DFT results

Crystal  System  Functional  Remark  Energy of the initial state relative to the neutral dangling bond alone and H2S in the gas [eV]
a Si dangling bond (backed by one Ge, one O and one Si) near the interface of HfO2/SiO2 on Si0.75Ge0.25(001) strained to Si  0.6 Å into the Si0.75Ge0.25 from interface 1, the upper (001) face of Si0.75Ge0.25 against SiO2, total charge 0, reaction: Si• + H2S → Si-SH + H  HISS  one path at one site in one model; the released atom ends up bonded, not free; an end point may not be fully relaxed; not checked against measurements  0.88